Simulation summary

SiH2Cl(a) → SiH2(a) + Cl(a) on the Rh(211) facet was studied in harmonic transition-state theory on RPBE//rev-vdW-DF2 (remark: a bond is so stretched that an adsorbate may be little more than its pieces), where its log10 of the forward rate coefficient in s⁻¹ at 200 °C equals 11.8, its log10 of the forward rate coefficient in s⁻¹ at 300 °C equals 11.9 and its log10 of the forward rate coefficient in s⁻¹ at 400 °C equals 11.9.
Within DD-PBE0 on HSE06 geometries, the O-Si pair (O_{i}–Si_{Hf}) in baddeleyite-type hafnium oxide (charge +1, spin 1/2, about C1 symmetry, nucleus: O with 1 O at 1.32 Å and 2 Hf at 2.20 to 2.53 Å, 1.32 Å from the atom with the most spin) is found to have a ¹⁷O Fermi contact term of -25.9 MHz, a ¹⁷O anisotropic HFCC A_aniso (A∥ = A_iso + 2A_aniso) of -60.6 MHz, an oxygen-17 quadrupole coupling constant (QCC) of -15.1 MHz and a N↑ − N↓ in the atom's Voronoi cell of 0.335 electrons.
Within harmonic transition-state theory on optB88-vdW//rev-vdW-DF2, CH3C(O)CHC(CH2)O* → CH3C(O)CHCCH2* + O* on the Sc/Si-terminated ScSi(010) surface (lattice constants c < a < b) (remark: the same calculation in rev-vdW-DF2 missed its lab check on barriers; the program warned about an electronic state) is found to have a log10 of the forward rate coefficient in s⁻¹ at 200 °C of -0.3, a log10 of the forward rate coefficient in s⁻¹ at 300 °C of 1.9, a log10 of the forward rate coefficient in s⁻¹ at 400 °C of 3.6 and a 300 °C reverse rate constant per site at unit coverages, log10(k/s⁻¹) of -0.4.
A Ca atom occupying an In lattice site (CaIn) in cubic indium oxide (In position of site symmetry C2, defect charge -1) was studied in PBEsol, where its minimum principal value of the onsite force-constant tensor Φ_ii of the calcium atom equals 8.6 eV/Å², its intermediate principal on-site spring constant k_mid of calcium equals 11.1 eV/Å² and its on-site spring constant k_max of calcium in the direction of greatest stiffness equals 12.7 eV/Å².
The reaction Ru(tmm)(CO)3 → Ru(tmm)(CO)2* + CO (Ru(tmm)(CO)3 = tricarbonyl(trimethylenemethane)ruthenium) at a full inhibitor layer of acetic acid (bound by AcOH + OH* → C2H3O2* + H2O; 4.5 per nm²), less one molecule per cell, on hydroxylated m-ZrO2(-111) surface (4.5 bridging OH/nm²) (1.33 nm² supercell, gas pressure 10 Pa) was studied in transition-state theory on optB88-vdW//r²SCAN+rVV10 (remark: not checked against measurements; no saddle was found; the products lie above the transition state; with estimated vibrations), where its log10 of the site-normalized net reaction rate in s⁻¹ at 150 °C, with competing channels neglected equals -11.2, its log10 of the site-normalized net reaction rate in s⁻¹ at 250 °C, with competing channels neglected equals -9.0 and its log10 of the site-normalized net reaction rate in s⁻¹ at 350 °C, with competing channels neglected equals -7.5.
The reaction SiH3(NiPr2) → SiH3* + NiPr2* (dissociative adsorption) on clean molybdenum (110) surface (slab model with a 1.12 nm² lateral cell) was studied in transition-state theory on rev-vdW-DF2//r²SCAN+rVV10 (remark: r2SCAN+rVV10 missed its lab check on barriers; a lower path may exist), where its log10 k (s⁻¹) for barrier crossing from the adsorbed state, 100 °C equals 8.1, its log10 k (s⁻¹) for barrier crossing from the adsorbed state, 200 °C equals 9.2, its log10 k (s⁻¹) for barrier crossing from the adsorbed state, 300 °C equals 9.9 and its log10 k (s⁻¹) for barrier crossing from the adsorbed state, 400 °C equals 10.4.
Within LAK on r²SCAN geometries, an O atom (bonded to 2 In, 1 Ga and 1 Zn; 3.19 Å from the defect) at an O vacancy holding one H (charge -1; as H on metal; the missing O was bonded to 3 In and 1 Zn; nearest metals Zn at 1.5 Å, Zn at 1.7 Å, Zn at 1.8 Å, Zn at 2.4 Å and Zn at 3.2 Å) in amorphous InGaZnO4 (remark: such values missed their lab check; a learned potential made the glass; metals trap two of the electrons, and in HSE06 such forms are almost never as stable as charge +1; includes a lasting rearrangement of the glass) is found to have a ¹⁷O quadrupolar coupling constant C_Q of -2.79 MHz.
Within harmonic transition-state theory on optB88-vdW//rev-vdW-DF2, the reaction AlCpI2* → AlCpI* + I* on Al-terminated θ-CuAl2(001) (remark: the same calculation in rev-vdW-DF2 missed its lab check on barriers) is found to have a 300 °C reverse rate constant per site at unit coverages, log10(k/s⁻¹) of 12.5 and a log10 of the reaction probability per gas-surface collision at 300 °C of 0.0.
Within r²SCAN+rVV10, interstitial W in zinc-blende InP (space group F-43m) is found to have a Q_Bader(W), q = +4 of 0.99 e, a Q_Bader(W), q = +3 of 0.86 e, a Q_Bader(W), q = +2 of 0.70 e and a Q_Bader(W), q = +1 of 0.59 e.
Within PBEsol ΔSCF on r²SCAN+rVV10 geometries, a C atom (in C4H10AlO; bonded to H, O and 2 C) of reacted AlMe2(OiPr) (split into C4H10AlO (on Ni and Si) and CH3 (on Si)) on clean NiSi(010) (Pnma setting, b the shortest axis) (surface coverage 0.44 nm⁻²) (remark: its lab check passed, but had no case like this; the thin slab distorts; the surface is metastable, as it has a lower form; other products may be lower) is found to have a C 1s binding energy (referenced to the Fermi level, calibrated to one measured line) of 286.79 eV.
Within LC-ωPBE-D3(BJ)/SMD//B3LYP-D4, the aqueous oxidation of the In-N bond of InCl2(H2O)-NH2 (a cluster model of InN) by Br2 (3 further explicit waters, etchant at 1 mol/L) (remark: this method missed its lab check; includes the metal's uptake of water; the metal may hold too few waters) is found to have a complexation free energy at 25 °C (reactant complex minus separated reactants) of 17.8 kJ/mol and a G_rel of the product complex (25 °C, reference: infinitely separated reactants) of -26.6 kJ/mol.
Within r²SCAN+rVV10, the reaction Zr(NMe2)4 → C8H23N4Zr* + H* (by C-H scission, on the surface's metal atoms; Zr(NMe2)4 = tetrakis(dimethylamido)zirconium) at a full inhibitor layer of bis(dimethylamino)dimethylsilane (bound by SiMe2(NMe2)2 → SiC4H12N* + C2H6N*; 1.1 per nm²), less one molecule per cell, on bare TiN(100) (1.78 nm² cell) (remark: not checked against measurements; its electronic state is in doubt) is found to have a transition-state energy relative to the separated reactants of -1.89 eV, an activation barrier from the adsorbed state of 1.33 eV, an increase in TS energy caused by the inhibitor, relative to the uninhibited surface, each at its best site of 0.40 eV and a final-state energy with products adsorbed, relative to reactants at infinite separation of -2.76 eV.
the aqueous cleavage of the Si-Si bond of SiH3-SiH3 (a cluster model of silicon) by water (+3 explicit H2O, pure H2O, direct, no adduct) was studied in B3LYP-D4/C-PCM (remark: this method missed its lab check), where its ΔG(lower → upper point) at T = 25 °C using the barrier-determining pair from ωB97M-V equals 146.6 kJ/mol.
(Zn, Si)-codoped w-GaN with Zn on 16.7% and Si on 16.7% of cation sites (stress-free, Ga32Zn8Si8N48 SQS supercell, one configuration) was studied in HSE06 (remark: the same calculation in r2SCAN+rVV10 missed its lab check), where its basal-plane high-frequency permittivity ε_∞,11, 3 ∥ c equals 4.99 and its high-frequency dielectric constant parallel to the c axis equals 5.14.
Within ωB97X-D3(BJ), the gas-phase ligand exchange MoO2Cl2 + Al(N(CH3)2)3 → MoO2(N(CH3)2)Cl + Al(N(CH3)2)2Cl is found to have a r(Mo–Cl) of the reacting bond in the first reactant of 2.24 angstrom, a Mayer bond order in reactant 1 of the Mo–Cl bond involved in the reaction of 1.00, a Hirshfeld partial charge on the Mo atom of the first reactant of 0.89 e, an internuclear distance of the reacting Al–N bond in the second reactant of 1.78 angstrom, a Mayer bond index for the Al-N bond that reacts in the second reactant of 1.11 and a net atomic charge of Al in the second reactant from Hirshfeld analysis of 0.58 e.
Interstitial Al in Re2Al (space group I4/mmm) (in an open site, not as a dumbbell, lowest such form found) was studied in RPBE + dilute-defect thermodynamics (remark: not checked against measurements), where its Arrhenius formation energy at 300 °C at exact stoichiometry equals 7.04 eV, its E_f^eff (300 °C, 0.2 at.% excess Al) equals 6.16 eV and its E_f^eff (300 °C, 0.2 at.% excess Re) equals 7.93 eV.
an O vacancy near the interface of amorphous HfO2 on amorphous In2O3 (6.5 Å into the amorphous In2O3 from interface 1, at a site bonded to 4 In, Fermi level at the VBM of amorphous In2O3, against O2 molecules) was studied in HSE06 (remark: one site in one model; a lower structure may be missing; not checked against measurements), where its formation energy, charge state +2 equals -1.43 eV.
Within r²SCAN+rVV10, a loss peak (mostly the O-H stretch of OH bonded to two Al; the lower in wavenumber of 2 such) in the infrared difference spectrum (after less before, reacting groups only, field normal to the surface, 20 cm-1 line width) of the step O-H* + Hf(OMe)4 → O-Hf(OMe)3* + MeOH on surface-hydroxylated α-Al2O3(0001) with bridge-bonded OH at an areal density of 15.3 nm⁻² (computational cell 1.4 nm² in area) (remark: such values missed their lab check in r2SCAN+rVV10; the product may have lower forms) is found to have a harmonic vibrational frequency of 3806 cm-1.
Within CCSD(T)-corrected RPA+rSE//r²SCAN+rVV10, HCl adsorbed on Si(100)-(2×1), with one F on each dimer atom (coverage 0.85 per nm², intact) (remark: not checked against measurements) is found to have an energy of adsorption, negative when adsorption is favorable of -0.19 eV.
The band of the bend of OH bonded to Ta (mixed with the Ta-O stretch of OH bonded to Ta; the 3rd highest in wavenumber of 3 such; one mode per cell) on amorphous Ta2O5 with 4.7 OH/nm² (computational cell 1.3 nm² in area) was studied in r²SCAN+rVV10 (remark: such values missed their lab check in r2SCAN+rVV10; one small patch, and a learned potential made the glass; less sure, as it couples to atoms that were held), where its harmonic vibrational frequency equals 539 cm-1 and its harmonic wavenumber ν̃ of the deuterated analogue (D instead of H) equals 415 cm-1.
CF2 adsorbed on the clean GaAs(110) surface (associative (non-dissociative) adsorption at 0.74 nm⁻²) was studied in RPBE-D3//r²SCAN+rVV10 (remark: the same calculation in r2SCAN+rVV10 missed its lab check; a bond of the surface opens), where its energy of adsorption, negative when adsorption is favorable equals -0.96 eV.
The reaction AlMe2(OiPr) → C5H12AlO* + H* (by C-H scission; AlMe2(OiPr) = isopropoxodimethylaluminium) at a full inhibitor layer of butanethiol (bound by BuSH → C4H9S* + ½ H2; 6.1 per nm²), less one molecule per cell, on clean (111) surface of copper (1.48 nm² supercell, gas pressure 10 Pa) was studied in transition-state theory on optB88-vdW//r²SCAN+rVV10 (remark: not checked against measurements; an unconfirmed saddle; the inhibitors move aside, over an unknown barrier; with estimated vibrations), where its log10 k_fwd (k_fwd in s⁻¹, adsorbed reactant) at 250 °C equals -1.0.
An In atom (bonded to 5 O; 2.62 Å from the defect) at an O vacancy holding two H (charge 0; as two H on metals; the missing O was bonded to 1 In and 2 Ga; nearest metals Ga at 1.9 Å, Ga at 2.0 Å, In at 2.2 Å, In at 3.5 Å and Ga at 3.7 Å) in a-In-Ga-O (cation ratio In:Ga = 1:1) was studied in r2SCAN (remark: not checked against measurements; a learned potential made the glass; with the core hole its sign may differ), where its initial-state contribution to the In 1s binding energy shift from the average over In atoms in the defect-free film equals 0.35 eV and its initial-state In 1s core-level shift (CLS) from the same atom's binding energy in the pristine structure equals 0.01 eV.
Within LDA on r²SCAN geometries, the I1 stacking fault on (0001) in InN (space group P63mc) (remark: not checked against measurements) is found to have a fault energy per unit area of 34.3 mJ/m².